[DD-r2SCANH+SOC] ordered Al0.5Ga0.5NbO4 (Cm): calculated lowest direct band-gap energy E_dir = 6.421 eV
[r2SCAN50] ordered In0.75Al0.25P0.75Sb0.25 (Pmm2), under biaxial strain of +2% in the (100) plane: calculated lowest direct band-gap energy E_dir = 3.146 eV, E_strain = 9.612 meV per atom, average in-plane stress (tensile positive) = 2.953 GPa